Calculated properties

## m-HfO2, Mo_Hf center, total magnetization (μB): 1 for q = -3, 0 for q = -4, metastable minimum for q = -3
HSE06 + one-dimensional multiphonon theory results
remark: one charge is never the lowest (negative U); the repulsion is overstated; such values missed their lab check badly, and real capture can be far faster
electron capture cross section by direct multiphonon emission at 300 K for the defect in charge state -3: 4.6e-23 cm²
electron capture cross section by direct multiphonon emission at 450 K for the defect in charge state -3: 1.2e-21 cm²
electron capture coefficient Cn at 300 K by direct multiphonon capture, initial charge state -3: 4.3e-16 cm³/s
activation energy of the electron capture cross-section near 300 K, charge state -3: 0.23 eV

## diamond cubic Si [Fd-3m], Fe on Si's site, net spin 4 μB at charge 0 and 5 μB at charge -1
HISS + one-dimensional multiphonon theory with HSE06 coupling results
remark: the spin is unsure; from an extrapolated curve; other routes probably dominate; such values missed their lab check badly, and real capture can be far faster
σp (direct multiphonon, 300 K, q = -1): 1.9e-18 cm²

## Ga1 In1 O4 Zn1 [P2/m], V_O–V_O complex, cation-ordered structure, O site coordinated by 3 In + 1 Zn (mean distance 2.12 Å) and O site coordinated by 3 In + 1 Zn (mean distance 2.12 Å), total magnetic moment 1 μB for q = +1 and 0 μB for q = 0, metastable configuration at q = 0
HSE06 + one-dimensional multiphonon theory results
remark: one charge is never the lowest (negative U); other routes probably dominate; such values missed their lab check badly, and real capture can be far faster
electron capture cross section by direct multiphonon emission at 300 K for the defect in charge state +1: 1.5e-19 cm²
electron capture cross section by direct multiphonon emission at 150 K for the defect in charge state +1: 1e-22 cm²
electron capture cross section by direct multiphonon emission at 450 K for the defect in charge state +1: 1.8e-18 cm²
electron capture coefficient Cn at 300 K by direct multiphonon capture, initial charge state +1: 3.4e-12 cm³/s
activation energy of the electron capture cross-section near 300 K, charge state +1: 0.19 eV

## 4H-SiC, V_C–V_C complex, both defects at cubic (k) sites of the C sublattice, net magnetic moment 1 μB when the charge is +1 and 0 μB when it is 0
r²SCAN + one-dimensional multiphonon theory with HSE06 coupling results
remark: other routes probably dominate; such values missed their lab check badly, and real capture can be far faster
σp (direct multiphonon, 300 K, q = 0): 1.3e-18 cm²

## beta-Si3N4, V_N–Mg_Si complex, N site type: 3 × Si at mean 1.74 Å, spin polarization 1 μB at q = -2 and 0 μB at q = -3
DD-r²SCAN + one-dimensional multiphonon theory with HSE06 coupling results
remark: the pair isn't bound at some charges; other routes probably dominate; the repulsion is overstated; such values missed their lab check badly, and real capture can be far faster
electron capture cross section by direct multiphonon emission at 300 K for the defect in charge state -2: 5.1e-23 cm²

## wurtzite GaN [P63mc], interstitial Ir, net spin 0 μB at charge +1 and 1 μB at charge 0
r²SCAN + one-dimensional multiphonon theory with HSE06 coupling results
remark: a lower electronic state was found; depends on where the coupling is taken; such values missed their lab check badly, and real capture can be far faster
σp (direct multiphonon, 300 K, q = 0): 2.1e-16 cm²

## α-quartz SiO2 [P3221], C_i center, net spin moment: 1 μB for charge -1, 0 μB for charge -2
DD-r²SCAN + one-dimensional multiphonon theory with HSE06 coupling results
remark: the repulsion is overstated; depends on where the coupling is taken; such values missed their lab check badly, and real capture can be far faster
electron capture cross section by direct multiphonon emission at 300 K for the defect in charge state -1: 1.3e-20 cm²